Computed values

formula & space group & system & functional & remark & result \\
\hline
In$_{3}$GaSe$_{4}$ & P3m1 & uniaxial strain ε = +1.2% along [1$\bar{1}$00] & PBE+D3(BJ) & - & ΔE vs. the undeformed cell 0.745 meV atom⁻¹; uniaxial stress (+ tensile, − compressive) 0.701 GPa \\
Ba2HfTaO6 & P4/mmm & -3.6% uniaxial strain along [001] & PET-MAD-S 1.6 (machine-learned potential) & - & ΔE vs. the undeformed cell 20.78 meV atom⁻¹; uniaxial stress (+ tensile, − compressive) -13.63 GPa \\
Ge$_{3}$Si$_{5}$C$_{4}$ & Pm & +0.8% isotropic strain within the (100) plane & r2SCAN & doubtful & ΔE vs. the undeformed cell 1.179 meV atom⁻¹ \\
Sc3GaO6 & R3 & -1.5% biaxial strain in the (11-20) plane & PET-MAD-S 1.6 (machine-learned potential) & - & ΔE vs. the undeformed cell 4.867 meV atom⁻¹; mean in-plane stress (negative in compression) -4.754 GPa \\
Li$_{2}$TaOsO$_{6}$ & R3 & +2.4% isotropic strain within the (0001) plane & PET-OMat-S (machine-learned potential) & - & ΔE vs. the undeformed cell 7.603 meV atom⁻¹; mean in-plane stress (negative in compression) 4.756 GPa \\
YScGa$_{2}$O$_{6}$ & P$\bar{3}$m1 & +3% (10$\bar{1}$0) biaxial strain, out-of-plane dimension fixed & CHGNet 0.3.0 (machine-learned potential) & - & ΔE vs. the undeformed cell 24.60 meV atom⁻¹; mean in-plane stress (negative in compression) 10.10 GPa \\
BaBiO2Br & I4mm & -2% uniaxial strain along [110] & PBEsol & - & ΔE vs. the undeformed cell 3.064 meV atom⁻¹; uniaxial stress (+ tensile, − compressive) -2.125 GPa \\
HfVS$_{4}$ & - & 2D slab, in-plane strain: +1%, biaxial & SevenNet-0 (machine-learned potential) & - & ΔE vs. the undeformed cell 1.275 meV atom⁻¹; mean in-plane stress (σ$_{xx}$ + σ$_{yy}$)/2 (negative in compression) 0.575 N/m \\